Computed values

Cu4ClI3 [Cm], at 0.5 gigapascals; DFT (PBEsol); volume 24 Å³ per atom